- Y2FeGa (space group P4/mmm, no. 123): DFT (r2SCAN) electric field gradient Vzz at Y -0.64 ×10²¹ V/m², yttrium electric field gradient (EFG) asymmetry parameter 0.00, electric field gradient Vzz at Fe -7.47 ×10²¹ V/m², iron electric field gradient (EFG) asymmetry parameter 0.00, electric field gradient Vzz at Ga -4.64 ×10²¹ V/m², gallium electric field gradient (EFG) asymmetry parameter 0.00
- Ba4SbAsO (space group I4mm, no. 107): hybrid DFT (HSE06) calculated bandgap 1.20 eV
- MnIn(BF4)2 (space group P-3m1, no. 164): r2SCAN+U occupation n_2p per B atom 0.8, centre of gravity of the occupied B 2p states with respect to the top of the valence band -10.60 eV, occupation n_2p per F atom 5.2, centre of gravity of the occupied F 2p states with respect to the top of the valence band -8.10 eV
- YSc2Pt (space group Immm, no. 71): DFT (r2SCAN) density of states at the Fermi level 1.07 per eV per atom
- SrFe2(PO4)2·2H2O (space group C2/m, no. 12): r2SCAN+U occupation n_3d per Fe atom 6.2, centre of gravity of the occupied Fe 3d states with respect to the top of the valence band -3.17 eV, occupation n_1s per H atom 0.4, centre of gravity of the occupied H 1s states with respect to the top of the valence band -9.28 eV, occupation n_3p per P atom 1.0, centre of gravity of the occupied P 3p states with respect to the top of the valence band -6.46 eV
- PmRhH6 (space group R-3m, no. 166): DFT (r2SCAN) conduction-band density-of-states effective mass 2.1 m_0, effective density of states for electrons at T = 300 K 7.6e+19 cm^-3, energy of the next conduction band above the lowest one 2.19 eV, hole eff. mass 0.34 m_0, hole density-of-states effective mass 0.60 m_0, effective density of states for holes at T = 300 K 1.2e+19 cm^-3
- CoRh2Zn (space group Fm-3m, no. 225): DFT (r2SCAN) occupation n_3d per Co atom 7.4, occupied Co 3d band centre relative to EF -3.71 eV, occupation n_4d per Rh atom 8.5, occupied Rh 4d band centre relative to EF -2.71 eV, occupation n_3d per Zn atom 10, occupied Zn 3d band centre relative to EF -7.18 eV
- Ag3In(PO4)2 (space group C2/m): DFT (r2SCAN) occupation n_3p per P atom 1.1, centre of gravity of the occupied P 3p states with respect to the top of the valence band -6.04 eV, occupation n_2p per O atom 5.0, centre of gravity of the occupied O 2p states with respect to the top of the valence band -3.81 eV
- TlGa3I4 (space group Cmmm, no. 65): r2SCAN+rVV10 hole effective mass along the a axis 0.25 m_0, hole effective mass along the b axis 0.30 m_0, hole mass parallel to the c-axis 0.33 m_0
- ErHg (space group Pm-3m, no. 221): DFT (r2SCAN) density of states at the Fermi level 0.61 per eV per atom
- YRu2RhC (space group P4/mmm): DFT (r2SCAN) unscreened plasma energy of the conduction electrons 4.48 eV, unscreened plasma energy (minimum over polarisation directions) 3.97 eV, lowest plasmon frequency 8.01 eV, solar energy absorption of an opaque layer 48 %, visible light transmission (VLT) through a 10 nm film 21 %, bandwidth of hyperbolic dispersion 0.00 eV
- Ti3Cu4Si4 (space group Immm, no. 71): DFT (r2SCAN) C44 71.7 GPa, C55 84.2 GPa, C66 115 GPa